Relaxed structures from a DFT study of interstitial H in amorphous In-Ti oxide (In:Ti = 5:1)

They can include metastable forms and reference structures, such as a clean host or a free molecule. Learned potentials proposed many of the starting structures, and made any amorphous part.

A periodic cell (HIn50O95Ti10, charge +1), relaxed in r2SCAN:
156
Lattice="12.6806 0 0 0 12.6806 0 0 0 12.6806" pbc="T T T"
O 9.4 2.321 0.083
O 3.309 0.314 0.176
In 0.09 3.176 0.162
O 9.009 9.336 0.18
In 4.811 11.254 0.428
In 5.245 1.626 0.482
O 2.18 3.159 0.617
In 11.015 8.647 0.646
Ti 3.677 8.103 0.827
O 8.308 12.436 0.849
Ti 12.144 12.198 0.86
O 12.624 1.355 1.211
O 0.104 7.053 1.164
In 7.484 4.39 1.266
O 5.36 5.045 1.3
O 2.891 6.447 1.291
O 7.113 2.328 1.385
Ti 8.722 1.395 1.494
In 10.973 5.856 1.504
O 4.653 9.51 1.592
O 1.091 11.851 1.671
O 5.595 12.609 1.732
In 2.139 1.146 1.821
O 7.304 7.41 1.78
O 11.58 10.327 1.824
O 12.011 4.042 1.868
O 10.599 0.106 2.028
In 3.522 4.322 2.083
O 9.321 4.8 2.086
O 4.118 2.255 2.178
O 2.308 8.811 2.43
O 10.38 7.64 2.49
O 8.088 10.299 2.936
In 6.012 6.369 2.999
In 1.41 6.976 2.993
In 0.781 10.251 2.978
O 1.806 4.832 3.14
O 9.35 2.026 3.23
In 10.137 11.011 3.201
In 11.512 1.608 3.26
In 8.512 8.212 3.251
In 5.05 0.707 3.545
O 0.861 2.326 3.491
O 7.043 4.612 3.454
Ti 0.125 4.207 3.579
O 4.368 7.313 3.649
In 3.944 9.443 3.681
O 12.294 5.966 3.804
O 2.935 0.7 3.937
O 5.155 11.099 3.997
O 7.255 0.257 4.078
In 9.196 4.332 4.114
Ti 6.957 11.17 4.112
O 12.223 11.715 4.058
O 0.216 8.661 4.239
O 4.063 4.123 4.301
O 11.191 3.581 4.502
O 9.907 9.191 4.546
O 2.225 10.547 4.584
O 7.135 7.379 4.661
In 11.188 7.52 4.66
In 2.597 2.729 4.812
In 6.02 3.639 5.012
O 9.669 11.89 5.099
In 8.804 1.179 5.216
O 9.553 6.139 5.198
O 2.048 6.927 5.166
O 5.367 1.7 5.37
O 11.244 1.2 5.515
O 8.093 3.209 5.585
O 0.897 3.859 5.715
In 4.159 6.776 5.699
Ti 11.748 12.053 5.709
In 2.609 12.277 5.703
In 1.639 8.909 5.812
O 7.133 10.421 5.783
O 3.902 8.896 5.863
O 5.761 5.41 6.188
In 9.219 10.076 6.288
Ti 7.395 6.864 6.432
In 11.806 2.913 6.524
O 2.873 1.635 6.611
In 1.066 5.734 6.553
O 11.931 6.977 6.698
O 11.366 10.517 6.655
O 0.739 12.203 6.674
O 4.288 11.73 6.82
In 5.402 9.94 6.939
O 6.029 7.761 7.241
O 8.778 8.039 7.159
In 5.081 0.914 7.333
O 8.883 1.338 7.305
O 3.192 5.819 7.346
In 10.065 6.061 7.29
O 8.029 5.431 7.579
In 8.248 3.3 7.819
O 10.57 4.05 7.757
O 1.108 8.942 7.798
O 5.936 2.894 7.996
In 4.923 4.701 8.074
O 8.947 10.675 8.215
In 0.184 10.771 8.166
O 0.098 2.496 8.43
In 2.233 2.194 8.489
O 0.578 5.614 8.623
O 6.579 0.228 8.767
In 12.372 7.659 8.898
O 5.983 9.866 8.941
In 8.762 12.643 8.855
O 3.925 1.038 9.246
O 3.138 3.939 9.203
O 10.338 6.973 9.244
In 9.266 8.9 9.188
O 3.77 7.979 9.317
In 2.619 6.19 9.404
In 5.853 7.833 9.407
O 11.675 11.987 9.352
In 11.988 4.266 9.68
O 5.609 5.78 9.696
O 11.392 9.454 9.652
O 10.015 1.267 9.949
In 5.901 1.983 10.037
O 7.881 2.831 9.98
O 1.451 10.99 9.953
In 12.232 1.115 10.097
In 2.665 9.337 10.331
In 6.103 11.42 10.287
O 1.207 7.57 10.368
O 1.646 1.712 10.546
O 9.995 4.433 10.453
O 7.818 7.925 10.476
O 8.286 11.537 10.619
In 2.772 12.595 10.844
Ti 9.487 2.684 10.948
Ti 11.878 10.864 10.917
In 9.08 6.199 10.981
O 4.066 10.902 11.067
O 11.603 2.713 11.199
In 2.777 3.512 11.296
O 0.64 4.699 11.409
O 3.19 5.615 11.386
O 5.858 0.491 11.499
O 4.922 3.201 11.611
In 5.326 5.46 11.798
O 0.086 12.397 11.788
O 7.46 5.423 12.12
O 10.572 11.275 12.098
O 12.616 9.574 12.153
In 1.379 6.538 12.27
O 5.15 7.591 12.325
O 6.643 10.413 12.263
Ti 8.58 11.108 12.339
O 10.483 6.82 12.363
O 2.476 8.712 12.356
H 0.855 9.288 12.357
In 7.094 8.377 12.643

A periodic cell (HIn50O95Ti10, charge +1), relaxed in HSE06:
156
Lattice="12.6806 0 0 0 12.6806 0 0 0 12.6806" pbc="T T T"
In 7.087 8.346 0.015
O 9.448 2.31 0.068
O 3.319 0.281 0.162
In 0.146 3.231 0.165
In 5.261 1.648 0.449
In 4.787 11.27 0.437
O 8.863 9.419 0.514
O 2.248 3.234 0.587
In 10.853 8.687 0.661
Ti 3.649 8.111 0.839
O 8.561 12.386 0.825
O 0.228 1.338 1.017
Ti 12.231 12.308 1.031
O 0.12 6.969 1.159
O 7.162 2.315 1.304
In 7.496 4.395 1.281
O 5.382 5.038 1.315
O 2.915 6.453 1.299
Ti 8.759 1.401 1.461
In 10.968 5.871 1.535
O 4.618 9.537 1.576
O 1.182 11.799 1.693
O 5.631 12.635 1.693
In 2.228 1.136 1.791
O 7.303 7.411 1.837
O 11.534 10.389 1.77
O 11.996 4.024 1.866
O 10.775 0.21 2.134
O 4.145 2.247 2.139
In 3.535 4.328 2.069
O 9.318 4.808 2.129
O 2.318 8.776 2.441
O 10.383 7.658 2.528
In 6.032 6.364 3.032
In 1.398 6.952 2.974
In 0.784 10.218 2.969
O 1.784 4.804 3.109
O 8.111 10.351 3.054
O 9.292 1.987 3.225
In 8.516 8.267 3.264
In 10.169 11.02 3.251
In 5.071 0.715 3.52
In 11.445 1.673 3.461
O 0.798 2.323 3.504
O 7.034 4.602 3.465
Ti 0.125 4.211 3.56
O 4.423 7.335 3.685
In 3.967 9.443 3.665
O 12.276 5.95 3.803
O 2.953 0.72 3.909
O 5.186 11.089 3.977
O 7.207 0.269 4.136
O 12.209 11.609 4.107
In 9.178 4.379 4.157
O 0.231 8.63 4.216
Ti 6.964 11.185 4.197
O 4.039 4.083 4.257
O 11.161 3.582 4.524
O 2.254 10.539 4.545
O 9.919 9.201 4.603
O 7.189 7.379 4.691
In 11.19 7.519 4.675
In 2.571 2.723 4.803
In 5.992 3.658 5.017
O 9.667 11.927 5.121
In 8.744 1.184 5.241
O 2.081 6.912 5.152
O 9.583 6.145 5.251
O 5.341 1.727 5.352
O 11.306 1.194 5.596
O 8.078 3.221 5.586
O 0.885 3.876 5.703
In 4.19 6.82 5.73
Ti 11.771 12.028 5.748
In 2.628 12.274 5.66
In 1.679 8.901 5.76
O 3.932 8.919 5.854
O 7.145 10.451 5.858
O 5.74 5.411 6.187
In 9.236 10.095 6.362
In 1.109 5.731 6.545
Ti 7.439 6.911 6.46
O 2.831 1.644 6.594
In 11.817 2.941 6.564
O 0.787 12.151 6.64
O 11.958 6.956 6.702
O 11.36 10.565 6.703
O 4.296 11.758 6.781
In 5.392 9.963 6.953
O 6.044 7.767 7.249
O 8.782 8.059 7.196
In 5.056 0.951 7.3
O 8.852 1.363 7.311
In 10.075 6.095 7.343
O 3.213 5.85 7.366
O 8.04 5.451 7.578
O 1.209 8.934 7.727
In 8.251 3.329 7.81
O 10.581 4.08 7.773
O 5.941 2.937 8
In 4.939 4.736 8.085
In 0.318 10.76 8.175
O 8.945 10.695 8.305
In 2.203 2.19 8.488
O 0.098 2.491 8.457
O 0.606 5.585 8.605
O 6.532 0.275 8.707
In 12.461 7.611 8.811
In 8.725 0.007 8.87
O 5.971 9.891 8.937
O 3.913 1.079 9.186
O 3.126 3.93 9.197
O 10.351 7.017 9.294
In 9.364 8.965 9.326
O 11.615 9.419 9.338
O 11.757 11.954 9.343
In 2.661 6.215 9.412
In 5.893 7.858 9.409
O 3.816 7.996 9.377
In 12.023 4.232 9.684
O 5.62 5.806 9.707
O 10.059 1.289 9.914
O 1.591 11.051 9.944
In 5.932 2.028 10.003
O 7.925 2.825 9.97
In 12.232 1.041 10.184
In 6.059 11.478 10.227
O 1.246 7.558 10.337
In 2.691 9.348 10.363
O 10.036 4.431 10.486
O 7.822 7.944 10.541
O 1.636 1.619 10.56
O 8.087 11.927 10.726
Ti 11.646 10.669 10.775
In 2.939 12.621 10.776
Ti 9.537 2.676 10.935
In 9.079 6.187 10.986
O 4.122 10.881 11.086
O 11.647 2.698 11.216
O 9.967 10.298 11.164
In 2.805 3.531 11.273
O 5.668 0.531 11.419
O 0.66 4.708 11.388
O 3.206 5.626 11.381
O 4.948 3.229 11.585
In 5.335 5.48 11.813
O 11.983 12.184 11.918
O 12.412 9.419 12.028
O 7.464 5.423 12.137
O 6.632 10.407 12.242
In 1.387 6.552 12.251
H 0.65 9.295 12.32
Ti 8.425 11.062 12.284
O 10.371 6.849 12.441
O 5.15 7.59 12.387
O 2.45 8.697 12.367

A periodic cell (HIn50O95Ti10, charge -1), relaxed in r2SCAN:
156
Lattice="12.6806 0 0 0 12.6806 0 0 0 12.6806" pbc="T T T"
O 9.443 2.175 0
In 0.111 3.178 0.12
O 3.319 0.309 0.157
In 5.227 1.609 0.44
In 4.885 11.198 0.389
In 10.989 8.646 0.539
O 8.954 9.394 0.507
O 2.201 3.147 0.573
Ti 3.743 8.024 0.807
Ti 12.141 12.223 0.813
O 8.279 12.352 0.886
O 0.111 7.014 1.117
O 12.606 1.37 1.166
In 7.52 4.301 1.22
O 7.133 2.256 1.303
O 5.396 4.989 1.269
O 2.907 6.381 1.266
Ti 8.749 1.282 1.448
In 10.975 5.844 1.46
O 4.742 9.452 1.551
O 7.357 7.311 1.736
O 1.113 11.868 1.68
O 5.6 12.59 1.679
In 2.14 1.108 1.78
O 12.04 4.045 1.834
O 11.654 10.281 1.764
In 3.536 4.309 2.029
O 9.345 4.755 2.046
O 10.596 0.106 2.097
O 4.133 2.248 2.159
O 2.375 8.765 2.386
O 10.424 7.609 2.472
In 1.425 6.944 2.929
In 0.83 10.211 2.887
In 6.066 6.305 2.964
O 8.093 10.282 3.006
O 1.837 4.786 3.124
In 10.183 10.954 3.146
In 11.511 1.608 3.249
O 9.332 2.035 3.213
In 8.542 8.207 3.171
O 7.074 4.545 3.415
In 5.075 0.677 3.496
O 0.881 2.294 3.457
Ti 0.153 4.18 3.542
O 4.421 7.269 3.575
In 4.01 9.411 3.622
O 12.335 5.929 3.799
O 2.965 0.678 3.899
O 5.19 11.084 3.96
O 7.252 0.258 4.085
In 9.222 4.289 4.076
O 12.237 11.589 4.056
O 0.262 8.611 4.159
Ti 6.986 11.161 4.155
O 4.091 4.132 4.288
O 11.223 3.545 4.473
O 9.931 9.155 4.527
O 2.282 10.519 4.506
O 7.175 7.348 4.627
In 11.211 7.492 4.608
In 2.633 2.706 4.76
In 6.048 3.609 4.986
O 2.082 6.883 5.099
O 9.682 11.85 5.065
In 8.846 1.153 5.172
O 9.594 6.088 5.177
O 5.349 1.691 5.32
O 11.28 1.157 5.477
O 8.111 3.193 5.566
In 4.177 6.719 5.616
O 0.928 3.827 5.695
In 1.694 8.883 5.716
Ti 11.77 11.989 5.688
In 2.637 12.241 5.65
O 3.97 8.848 5.786
O 7.145 10.395 5.811
O 5.79 5.388 6.15
In 9.263 10.058 6.277
Ti 7.391 6.84 6.407
In 11.837 2.866 6.498
In 1.085 5.715 6.504
O 2.883 1.609 6.558
O 11.951 6.956 6.65
O 0.776 12.18 6.617
O 11.408 10.49 6.665
O 4.316 11.691 6.767
In 5.415 9.892 6.942
O 8.765 8.023 7.127
O 6.038 7.717 7.246
In 5.099 0.889 7.267
O 8.908 1.318 7.256
O 3.213 5.823 7.3
In 10.081 6.06 7.275
O 8.054 5.415 7.569
O 10.614 4.04 7.715
O 1.228 8.914 7.687
In 8.283 3.281 7.775
O 5.979 2.899 7.938
In 4.915 4.671 8.024
O 8.919 10.676 8.184
In 0.359 10.759 8.159
In 2.243 2.169 8.436
O 0.117 2.416 8.398
O 0.58 5.604 8.574
O 6.565 0.21 8.679
In 12.398 7.667 8.79
In 8.768 12.64 8.82
O 6.108 9.818 8.92
O 3.979 1.095 9.146
O 3.118 3.939 9.14
H 11.727 9.317 9.133
O 10.305 7.021 9.23
In 9.05 8.863 9.186
O 3.765 8.024 9.31
O 11.715 11.789 9.35
In 2.649 6.212 9.359
In 5.807 7.801 9.437
In 12.037 4.19 9.633
O 1.853 11.155 9.632
O 5.565 5.738 9.655
O 10.151 1.236 9.814
O 7.953 2.727 9.91
In 5.942 1.971 9.972
In 12.322 0.951 10.107
O 1.23 7.574 10.282
In 6.149 11.407 10.251
O 10.049 4.364 10.427
In 2.622 9.375 10.356
O 1.713 1.681 10.506
O 7.716 7.784 10.511
O 8.163 11.999 10.726
O 9.797 9.94 10.782
In 2.989 12.627 10.77
Ti 9.576 2.583 10.886
In 9.076 6.117 10.928
Ti 11.442 10.769 10.998
O 11.683 2.63 11.144
O 4.14 10.833 11.089
In 2.776 3.519 11.243
O 3.198 5.613 11.344
O 5.636 0.477 11.395
O 0.643 4.709 11.37
O 4.928 3.189 11.552
In 5.358 5.407 11.765
O 12.316 9.45 11.765
O 0.059 12.287 11.759
O 7.487 5.234 12.036
O 6.705 10.373 12.146
In 1.382 6.608 12.202
Ti 8.699 11.087 12.239
O 5.224 7.516 12.32
O 2.586 8.597 12.311
O 10.398 6.784 12.356
O 10.527 11.608 12.441
In 7.147 8.381 12.648

A periodic cell (HIn50O95Ti10, charge -1), relaxed in HSE06:
156
Lattice="12.6806 0 0 0 12.6806 0 0 0 12.6806" pbc="T T T"
O 3.316 0.291 0.142
In 0.113 3.18 0.117
In 5.232 1.603 0.43
In 4.887 11.202 0.394
In 10.966 8.653 0.547
O 8.945 9.402 0.461
O 2.199 3.142 0.553
Ti 3.729 8.029 0.804
Ti 12.135 12.233 0.836
O 8.293 12.373 0.876
O 0.115 6.993 1.109
O 12.622 1.374 1.161
In 7.51 4.303 1.227
O 7.146 2.262 1.276
O 5.393 4.99 1.278
O 2.926 6.394 1.276
Ti 8.75 1.291 1.42
In 10.965 5.852 1.471
O 4.698 9.465 1.541
O 1.09 11.876 1.704
O 5.584 12.599 1.68
In 2.145 1.101 1.75
O 12.04 4.06 1.818
O 7.332 7.379 1.769
O 11.651 10.274 1.775
In 3.538 4.29 2.035
O 10.631 0.106 2.114
O 4.121 2.228 2.124
O 9.331 4.763 2.057
O 2.368 8.752 2.396
O 10.412 7.616 2.477
In 1.422 6.937 2.925
In 0.827 10.202 2.89
In 6.066 6.319 2.963
O 8.133 10.288 3.023
O 1.824 4.791 3.094
O 9.32 2.008 3.199
In 8.549 8.213 3.203
In 10.209 10.956 3.174
In 11.502 1.619 3.265
O 7.059 4.558 3.418
In 5.064 0.677 3.498
O 0.869 2.312 3.459
Ti 0.152 4.187 3.518
O 4.462 7.29 3.638
In 4.003 9.405 3.622
O 12.333 5.926 3.785
O 2.964 0.678 3.895
O 5.21 11.054 3.929
O 7.233 0.234 4.103
In 9.217 4.293 4.08
Ti 6.988 11.149 4.144
O 12.23 11.536 4.094
O 4.073 4.065 4.245
O 0.267 8.597 4.159
O 11.22 3.535 4.442
O 2.285 10.514 4.499
O 7.213 7.321 4.646
In 11.22 7.482 4.615
O 9.944 9.146 4.558
In 2.604 2.694 4.758
In 6.027 3.62 4.976
O 2.1 6.888 5.115
O 9.691 11.864 5.072
In 8.821 1.146 5.16
O 9.625 6.072 5.182
O 5.363 1.694 5.319
O 11.321 1.158 5.484
O 8.101 3.185 5.544
In 2.636 12.24 5.639
O 0.916 3.852 5.686
In 4.197 6.777 5.679
In 1.693 8.884 5.705
Ti 11.774 11.991 5.704
O 3.965 8.884 5.808
O 7.146 10.39 5.794
O 5.758 5.374 6.155
In 9.261 10.07 6.285
Ti 7.41 6.844 6.415
In 11.85 2.878 6.487
In 1.101 5.723 6.511
O 2.859 1.616 6.551
O 0.791 12.146 6.61
O 11.956 6.938 6.653
O 11.38 10.544 6.713
O 4.332 11.721 6.727
In 5.419 9.926 6.932
O 8.755 8.014 7.131
O 8.876 1.306 7.241
O 6.038 7.711 7.227
In 5.1 0.902 7.265
O 3.216 5.836 7.325
In 10.091 6.044 7.277
O 8.061 5.4 7.531
O 10.618 4.03 7.7
O 1.209 8.918 7.661
In 8.271 3.269 7.752
O 5.971 2.906 7.954
In 4.915 4.678 8.04
O 8.886 10.663 8.189
In 0.381 10.757 8.169
In 2.248 2.172 8.436
O 0.127 2.426 8.395
O 0.579 5.602 8.574
O 6.556 0.211 8.681
In 12.408 7.66 8.784
In 8.75 12.638 8.816
O 6.039 9.833 8.913
O 3.978 1.094 9.131
O 3.117 3.934 9.144
H 11.701 9.29 9.096
O 10.3 7.011 9.227
In 9.094 8.858 9.197
O 3.776 8.001 9.346
In 2.645 6.209 9.374
In 5.82 7.803 9.405
O 11.769 11.776 9.383
In 12.046 4.184 9.632
O 1.884 11.129 9.637
O 5.572 5.748 9.661
O 10.155 1.22 9.808
O 7.971 2.72 9.89
In 5.956 1.972 9.968
In 12.333 0.95 10.115
O 1.231 7.566 10.28
In 6.149 11.408 10.254
O 10.056 4.36 10.43
In 2.655 9.367 10.367
O 1.723 1.66 10.49
O 7.721 7.791 10.497
O 8.151 11.999 10.725
O 9.799 9.992 10.764
In 3.01 12.622 10.755
Ti 9.59 2.574 10.863
In 9.078 6.11 10.94
Ti 11.443 10.791 11.028
O 11.689 2.625 11.136
O 4.154 10.84 11.1
In 2.788 3.512 11.24
O 3.196 5.601 11.347
O 5.632 0.49 11.382
O 0.642 4.701 11.367
O 4.934 3.191 11.545
In 5.356 5.418 11.771
O 12.273 9.45 11.765
O 0.031 12.289 11.785
O 7.482 5.258 12.057
In 1.379 6.598 12.199
O 6.706 10.385 12.154
Ti 8.704 11.093 12.228
O 2.581 8.584 12.306
O 10.373 6.788 12.379
O 5.223 7.513 12.355
O 10.519 11.605 12.463
O 9.436 2.168 12.645
In 7.136 8.392 12.649

A periodic cell (In50O95Ti10), relaxed in r2SCAN:
155
Lattice="12.6806 0 0 0 12.6806 0 0 0 12.6806" pbc="T T T"
O 9.432 2.174 0.013
In 7.124 8.379 0.005
In 0.101 3.185 0.136
O 3.306 0.28 0.196
In 4.859 11.192 0.424
In 5.222 1.604 0.462
In 10.993 8.637 0.523
O 8.951 9.373 0.473
O 2.189 3.142 0.593
Ti 3.724 8.034 0.809
Ti 12.113 12.235 0.857
O 8.254 12.356 0.92
O 0.108 7.036 1.136
O 12.564 1.381 1.181
O 7.123 2.266 1.322
In 7.507 4.319 1.259
O 5.379 5.002 1.301
O 2.919 6.402 1.305
Ti 8.729 1.292 1.47
In 10.981 5.849 1.495
O 4.724 9.439 1.577
O 1.081 11.889 1.73
O 5.608 12.584 1.695
In 2.128 1.11 1.803
O 7.325 7.309 1.774
O 11.663 10.259 1.752
O 12.041 4.047 1.853
O 10.584 0.092 2.138
In 3.529 4.297 2.06
O 9.344 4.764 2.07
O 4.124 2.237 2.17
O 2.364 8.775 2.409
O 10.412 7.62 2.484
In 0.818 10.204 2.91
In 6.025 6.311 3.005
In 1.432 6.951 2.968
O 8.092 10.258 3.014
O 9.316 2.042 3.226
O 1.838 4.804 3.154
In 8.533 8.182 3.208
In 10.176 10.927 3.155
In 11.493 1.629 3.252
O 7.068 4.564 3.44
In 5.08 0.678 3.51
O 0.889 2.294 3.452
Ti 0.158 4.173 3.557
O 4.417 7.298 3.678
In 3.974 9.415 3.671
O 12.338 5.929 3.805
O 2.972 0.668 3.917
O 5.166 11.079 3.98
O 7.26 0.231 4.095
In 9.218 4.297 4.098
O 12.201 11.526 4.083
O 0.251 8.605 4.192
Ti 6.968 11.141 4.156
O 4.094 4.1 4.291
O 11.221 3.553 4.487
In 11.209 7.481 4.615
O 9.931 9.147 4.558
O 2.239 10.508 4.563
O 7.166 7.34 4.667
In 2.635 2.687 4.776
In 6.047 3.608 5.002
O 9.683 11.844 5.09
In 8.834 1.15 5.19
O 9.59 6.101 5.201
O 2.082 6.905 5.162
O 5.379 1.678 5.336
O 11.27 1.155 5.465
O 8.113 3.201 5.585
O 0.928 3.788 5.706
In 4.197 6.791 5.724
Ti 11.732 11.98 5.695
In 2.659 12.239 5.664
In 1.628 8.88 5.787
O 7.13 10.378 5.813
O 3.903 8.898 5.883
O 5.792 5.377 6.183
In 9.255 10.063 6.289
Ti 7.366 6.835 6.437
In 11.823 2.85 6.512
In 1.114 5.664 6.509
O 2.911 1.611 6.582
O 0.771 12.254 6.594
O 11.979 6.927 6.66
O 11.422 10.504 6.74
O 4.316 11.689 6.818
In 5.424 9.9 6.987
O 8.709 8.038 7.158
In 5.1 0.897 7.284
O 8.93 1.338 7.276
O 3.219 5.809 7.334
In 10.08 6.087 7.293
O 5.98 7.704 7.261
O 8.072 5.429 7.622
O 10.64 4.066 7.732
In 8.286 3.293 7.792
O 1.05 8.948 7.785
O 5.998 2.893 7.962
In 4.911 4.642 8.041
O 8.903 10.726 8.17
In 0.434 10.9 8.151
O 0.103 2.375 8.414
In 2.234 2.163 8.454
O 0.624 5.542 8.584
O 6.552 0.201 8.703
In 12.437 7.55 8.784
In 8.744 12.67 8.848
O 6.213 9.78 8.957
O 3.984 1.117 9.159
O 3.117 3.927 9.17
O 10.401 7.204 9.191
In 8.896 8.926 9.189
O 3.732 8.06 9.299
In 2.682 6.198 9.393
O 11.715 11.722 9.381
In 5.766 7.789 9.48
In 12.036 4.165 9.639
O 1.898 11.198 9.629
O 5.492 5.739 9.683
O 10.166 1.207 9.858
O 7.965 2.703 9.928
In 5.943 1.971 9.993
In 12.324 0.936 10.142
O 1.215 7.572 10.277
In 6.142 11.4 10.277
O 10.037 4.391 10.418
In 2.596 9.393 10.382
O 1.709 1.666 10.53
O 7.709 7.745 10.527
O 9.765 9.988 10.729
O 8.136 12.033 10.766
In 3.052 12.655 10.792
Ti 9.583 2.584 10.907
In 9.064 6.12 10.976
Ti 11.383 10.81 11.038
O 4.142 10.812 11.104
O 11.672 2.636 11.155
In 2.768 3.513 11.267
O 5.57 0.47 11.399
O 0.631 4.71 11.383
O 3.178 5.616 11.385
O 4.924 3.189 11.578
O 12.245 9.387 11.609
In 5.345 5.402 11.802
O 0.016 12.278 11.793
O 7.471 5.235 12.067
In 1.364 6.603 12.222
O 6.691 10.374 12.178
O 5.206 7.53 12.301
O 2.54 8.593 12.321
Ti 8.658 11.099 12.272
O 10.418 6.764 12.366
O 10.492 11.588 12.505

A periodic cell (HIn50O95Ti10, charge +1), relaxed in r2SCAN:
156
Lattice="12.6806 0 0 0 12.6806 0 0 0 12.6806" pbc="T T T"
In 0.07 3.184 0.049
O 3.355 0.282 0.119
O 9.466 2.209 0.091
O 9.007 9.32 0.216
In 4.802 11.196 0.438
In 5.283 1.583 0.456
O 2.158 3.127 0.543
In 11.088 8.623 0.616
Ti 3.699 8.041 0.81
Ti 12.117 12.235 0.818
O 8.236 12.393 0.885
O 12.546 1.367 1.091
O 0.098 7.078 1.139
In 7.509 4.367 1.251
O 5.371 5.012 1.301
O 2.896 6.4 1.277
O 7.141 2.303 1.359
In 10.986 5.832 1.428
Ti 8.732 1.332 1.513
O 4.715 9.439 1.574
O 1.093 11.906 1.647
O 5.596 12.571 1.71
In 2.151 1.14 1.753
O 12.059 4.044 1.803
O 7.317 7.35 1.798
O 11.663 10.308 1.757
In 3.534 4.282 2.048
O 10.581 0.079 2.053
O 4.114 2.22 2.12
O 9.357 4.769 2.058
O 2.372 8.779 2.393
O 10.405 7.596 2.458
In 0.853 10.235 2.893
O 8.142 10.228 2.915
In 6.03 6.31 3.021
In 1.45 6.945 2.959
O 1.858 4.786 3.148
In 11.522 1.586 3.233
O 9.361 2.027 3.223
In 10.199 10.944 3.159
In 8.547 8.147 3.252
O 0.896 2.265 3.388
O 7.09 4.576 3.434
In 5.107 0.674 3.522
Ti 0.159 4.159 3.511
O 4.411 7.284 3.666
In 4.001 9.407 3.662
O 12.359 5.918 3.769
O 3 0.668 3.915
O 7.337 0.193 4.03
O 5.213 11.064 3.984
O 12.262 11.628 4.011
In 9.244 4.301 4.091
Ti 7.023 11.108 4.096
O 0.27 8.622 4.155
O 4.126 4.045 4.273
O 11.248 3.554 4.47
O 9.975 9.125 4.516
O 2.278 10.507 4.537
In 11.251 7.462 4.599
O 7.181 7.336 4.694
In 2.634 2.672 4.768
In 6.078 3.599 5.001
O 2.1 6.902 5.149
O 9.73 11.828 5.055
In 8.855 1.13 5.199
O 9.599 6.115 5.201
O 5.5 1.631 5.341
O 11.267 1.154 5.436
O 8.147 3.194 5.567
Ti 11.793 12.003 5.649
O 0.949 3.762 5.673
In 4.223 6.784 5.722
O 7.201 10.312 5.739
In 2.724 12.222 5.659
In 1.647 8.877 5.755
O 3.939 8.892 5.865
O 5.819 5.373 6.181
In 9.351 10.006 6.254
In 11.845 2.833 6.513
In 1.149 5.638 6.487
Ti 7.427 6.845 6.468
O 0.824 12.232 6.549
O 3.011 1.596 6.581
O 11.998 6.926 6.625
O 11.496 10.474 6.63
O 4.375 11.671 6.837
In 5.492 9.887 6.922
In 5.125 0.893 7.302
O 8.962 1.356 7.277
O 3.257 5.79 7.321
In 10.117 6.035 7.283
O 6.019 7.711 7.264
O 8.77 8.042 7.272
O 8.085 5.417 7.613
In 8.309 3.29 7.792
O 10.624 3.994 7.758
O 1.1 8.955 7.751
O 6.006 2.857 7.971
In 4.935 4.626 8.033
O 8.955 10.896 7.993
In 0.406 10.881 8.095
O 0.154 2.202 8.274
In 2.247 2.143 8.43
O 0.694 5.529 8.544
In 12.438 7.595 8.713
O 6.578 0.159 8.765
In 8.725 0.04 8.854
O 6.297 9.759 8.943
O 3.995 1.053 9.229
O 3.163 3.882 9.157
In 8.566 9.341 9.225
O 10.738 6.497 9.293
O 3.754 8.012 9.296
O 11.728 11.785 9.306
In 2.646 6.162 9.368
In 5.779 7.739 9.454
In 11.826 4.52 9.72
O 5.559 5.695 9.689
O 1.795 11.122 9.673
O 10.7 9.254 9.781
O 7.966 2.623 9.916
In 12.269 1.027 9.999
O 10.082 1.057 10.041
In 5.935 1.962 10.014
O 1.2 7.595 10.252
In 2.601 9.342 10.347
In 6.103 11.383 10.302
H 10.766 8.525 10.418
O 1.673 1.682 10.516
O 7.749 7.839 10.502
O 8.335 11.23 10.527
O 9.855 4.342 10.572
In 2.893 12.603 10.768
In 9.051 6.176 10.949
Ti 9.547 2.555 10.97
O 11.637 2.716 11.021
Ti 11.593 10.858 10.993
O 4.14 10.847 11.064
In 2.806 3.459 11.242
O 0.49 4.826 11.423
O 3.145 5.572 11.357
O 5.961 0.471 11.481
O 4.943 3.163 11.591
O 0.02 12.29 11.719
In 5.31 5.406 11.804
O 12.328 9.476 11.778
O 7.438 5.404 12.117
In 1.346 6.63 12.207
O 10.45 6.827 12.315
O 5.169 7.535 12.276
O 2.538 8.614 12.309
O 6.635 10.367 12.275
O 10.444 11.439 12.285
Ti 8.543 11.05 12.392
In 7.086 8.325 12.678
